DFT results

Compound & Symmetry & System & Theory & Remark & Result \\
\hline
cubic WTe₂ & Pa-3 & - & AM05 & - & density of states within about 0.4 eV of the Fermi energy 1.251 states/eV per atom \\
rhombohedral ZnAl₂P₂I₂ & R3m & at 2 GPa & r²SCAN+rVV10 & - & density of states within about 0.4 eV of the Fermi energy 0.330 states/eV per atom \\
orthorhombic NbWMo₂Ge₈ & Pmmm & +2% uniaxial strain along [100] & DFT-PBEsol & - & density of states within about 0.4 eV of the Fermi energy 0.293 states/eV per atom; elastic strain energy 4.011 meV/atom; axial stress under uniaxial loading (tensile positive) 4.469 GPa \\
orthorhombic ordered YAlGe₀.₇₅Si₀.₂₅ & Amm2 & +3% biaxial strain in the (001) plane & DFT-PBE & - & density of states within about 0.4 eV of the Fermi energy 0.322 states/eV per atom \\
Ruddlesden–Popper Sr₃V₂O₇ & I4/mmm & - & DFT-PBE & doubtful & density of states within about 0.4 eV of the Fermi energy 0.333 states/eV per atom; spin polarization near the Fermi level 40.83 % \\
hexagonal TiMo₂ReS₈ & P-6m2 & +4.5% shear strain between [11-20] and [1-100] & SCAN & doubtful & density of states within about 0.4 eV of the Fermi energy 0.255 states/eV per atom \\
monoclinic Ta₃Nb₃CN₅ & Cm & -1.6% biaxial strain in the (001) plane & DFT-PBE & - & density of states within about 0.4 eV of the Fermi energy 0.262 states/eV per atom \\
orthorhombic NbMo₃S₈ & Imm2 & - & GFN1-xTB (tight binding) & - & density of states within about 0.4 eV of the Fermi energy 0.309 states/eV per atom \\
PtSb2 & P31m & on the lattice of PtBi2 & DFT-PBEsol & - & density of states within about 0.4 eV of the Fermi energy 0.434 states/eV per atom \\
tetragonal Ni & I4/mmm & - & WC & doubtful & density of states within about 0.4 eV of the Fermi energy 2.121 states/eV per atom \\
trigonal ScB₂As₃ & P-3m1 & at 4.5 GPa & DFT (LDA) & - & density of states within about 0.4 eV of the Fermi energy 0.502 states/eV per atom \\
orthorhombic ordered MoHf₀.₅Ti₀.₅O₄ & Immm & on the lattice of Zr2HfTiO8 & DFT-PBE & - & density of states within about 0.4 eV of the Fermi energy 0.397 states/eV per atom; spin polarization near the Fermi level 82.26 %; maximum spin magnetic moment on a single atom 1.575 μ_B \\
monoclinic CoNi₃Si₈ & C2/m & +1.5% uniaxial strain along [010], other dimensions held & DFT-PBEsol & - & density of states within about 0.4 eV of the Fermi energy 0.201 states/eV per atom; elastic strain energy 2.299 meV/atom; axial stress under uniaxial loading (tensile positive) 3.969 GPa \\
tetragonal Pt₈In₂Te & P4/mmm & -3% biaxial strain in the (001) plane & DFT-PBEsol & - & density of states within about 0.4 eV of the Fermi energy 0.454 states/eV per atom; elastic strain energy 21.42 meV/atom; mean in-plane stress (negative in compression) -7.192 GPa \\
orthorhombic Fe₃Co₄PtPd₄ & Pmm2 & on the lattice of Fe3Co4PtNi4 & DFT-r2SCAN & - & density of states within about 0.4 eV of the Fermi energy 0.517 states/eV per atom; spin polarization near the Fermi level -52.47 %; maximum spin magnetic moment on a single atom 3.050 μ_B \\
cubic MnAuNiIn & P-43m & - & DFT-PBE & - & density of states within about 0.4 eV of the Fermi energy 0.474 states/eV per atom; spin polarization near the Fermi level -6.71 %; maximum spin magnetic moment on a single atom 3.533 μ_B \\